First-principles data

According to DFT (r2SCAN), AuHf2Rh in C2/m, monoclinic has a plasma energy ħω_p of 3.01 eV, a vF,rms of 3.55 ×10⁵ m/s, a resistivity–mean free path product (ρλ) of 21.3 ×10⁻¹⁶ Ω m², a lowest plasma frequency ωp of 2.14 eV, a maximum plasma energy ħω_p of 3.71 eV and a product of resistivity and electron mean free path along the most favourable axis of 15.0 ×10⁻¹⁶ Ω m². At the DFT (r2SCAN) level, FeNi3Pt2 in Fmmm, orthorhombic shows a plasma energy ħω_p of 4.62 eV, a vF,rms of 3.33 ×10⁵ m/s, a resistivity–mean free path product (ρλ) of 11.6 ×10⁻¹⁶ Ω m², a lowest plasma frequency ωp of 3.92 eV, a maximum plasma energy ħω_p of 5.71 eV and a product of resistivity and electron mean free path along the most favourable axis of 7.40 ×10⁻¹⁶ Ω m². At the DFT (r2SCAN) level, VSiP in C2/m shows a plasma energy ħω_p of 2.39 eV, a vF,rms of 3.79 ×10⁵ m/s, a resistivity–mean free path product (ρλ) of 37.2 ×10⁻¹⁶ Ω m², a lowest plasma frequency ωp of 2.20 eV, a maximum plasma energy ħω_p of 2.61 eV and a product of resistivity and electron mean free path along the most favourable axis of 33.4 ×10⁻¹⁶ Ω m². At the DFT (r2SCAN) level, GaInPt2 in Pmmn, orthorhombic shows a plasma energy ħω_p of 6.18 eV, a vF,rms of 10.2 ×10⁵ m/s, a resistivity–mean free path product (ρλ) of 14.1 ×10⁻¹⁶ Ω m², a lowest plasma frequency ωp of 4.72 eV, a maximum plasma energy ħω_p of 7.17 eV and a product of resistivity and electron mean free path along the most favourable axis of 10.3 ×10⁻¹⁶ Ω m². At the r2SCAN+rVV10 level, AmS2Tl in R-3m, rhombohedral shows a plasma energy ħω_p of 1.58 eV, a vF,rms of 2.40 ×10⁵ m/s, a resistivity–mean free path product (ρλ) of 48.6 ×10⁻¹⁶ Ω m², a lowest plasma frequency ωp of 0.08 eV, a maximum plasma energy ħω_p of 1.93 eV and a product of resistivity and electron mean free path along the most favourable axis of 32.4 ×10⁻¹⁶ Ω m². At the DFT (r2SCAN) level, Sc3RhInGa2Ge2 in Amm2 shows a plasma energy ħω_p of 2.67 eV, a vF,rms of 4.17 ×10⁵ m/s, a resistivity–mean free path product (ρλ) of 29.9 ×10⁻¹⁶ Ω m², a lowest plasma frequency ωp of 2.63 eV, a maximum plasma energy ħω_p of 2.75 eV and a product of resistivity and electron mean free path along the most favourable axis of 24.4 ×10⁻¹⁶ Ω m². At the DFT (r2SCAN) level, Ag2AuZn7 in Cm, monoclinic shows a plasma energy ħω_p of 7.18 eV, a vF,rms of 11.2 ×10⁵ m/s, a resistivity–mean free path product (ρλ) of 11.1 ×10⁻¹⁶ Ω m², a lowest plasma frequency ωp of 6.82 eV, a maximum plasma energy ħω_p of 7.63 eV and a product of resistivity and electron mean free path along the most favourable axis of 9.99 ×10⁻¹⁶ Ω m². According to DFT (r2SCAN), Bi2GaSc6 in P-62m, hexagonal has a plasma energy ħω_p of 1.57 eV, a vF,rms of 1.84 ×10⁵ m/s, a resistivity–mean free path product (ρλ) of 42.4 ×10⁻¹⁶ Ω m², a lowest plasma frequency ωp of 1.21 eV, a maximum plasma energy ħω_p of 2.12 eV and a product of resistivity and electron mean free path along the most favourable axis of 25.1 ×10⁻¹⁶ Ω m².